Computed values

Task: estimate the r²SCAN result for Pt substituting for Co in D019 WCo3 in P63/mmc (1 in 18).
Answer: DOS within ~0.4 eV of EF 0.613 states/eV per atom, degree of spin polarisation around EF 2.62 %, total magnetic moment per cell 9.757 Bohr magnetons and highest spin moment of any atom 0.817 Bohr magnetons

Task: estimate the GGA-PBEsol result for a neutral Y antisite on the Zn site in Y2Co2Zn intermetallic in P4/mbm (30-atom cell).
Answer: DOS within ~0.4 eV of EF 0.927 states/eV per atom

Task: estimate the HISS result for Ge replacing As in a sheet of MnAsS4 (1 in 6).
Answer: DOS within ~0.4 eV of EF 0.157 states/eV per atom, degree of spin polarisation around EF 20.59 %, total magnetic moment per cell 13.55 Bohr magnetons and highest spin moment of any atom 3.385 Bohr magnetons

Q: What does rVV10 give for a neutral vacant S site (site 4 of 8) in TaW2MoS8 (tantalum tungsten molybdenum sulfide) in Cm (24-atom cell) (remark: doubtful: it relaxed to a cell whose proportions differ from the given one's by over 8%)?
A: The DOS within ~0.4 eV of EF is 0.226 states/eV per atom.

Q: What does GGA-PBEsol give for a neutral H interstitial in BaAg10Zn2 intermetallic in P-1 (26-atom cell)?
A: The DOS within ~0.4 eV of EF is 0.303 states/eV per atom.

Task: estimate the TM result for BaPd2Al9 intermetallic in P6/mmm.
Answer: DOS within ~0.4 eV of EF 0.355 states/eV per atom

Task: estimate the GGA-PBEsol result for Ni2CuBi4 in P21/m.
Answer: DOS within ~0.4 eV of EF 0.405 states/eV per atom

Q: What does HSE give for L12 PtCu3?
A: The DOS within ~0.4 eV of EF is 0.286 states/eV per atom.

Q: What does r²SCAN give for O replacing C (site 1 of 3) in W4MoC5 (tungsten molybdenum carbide) in P-6m2 (5% O)?
A: The DOS within ~0.4 eV of EF is 0.116 states/eV per atom.

Q: What does N12 give for Mg3Zn3Ga2 intermetallic in Cmcm?
A: The DOS within ~0.4 eV of EF is 0.298 states/eV per atom.

Q: What does r²SCAN give for Ni substituting for Pd in Ti2PdIn in P4/mmm (1 in 8)?
A: The DOS within ~0.4 eV of EF is 1.116 states/eV per atom.

Q: What does HISS give for Ni substituting for Pd (site 2 of 2) in YPd4P2 in C2/m (1 in 16)?
A: The DOS within ~0.4 eV of EF is 0.268 states/eV per atom.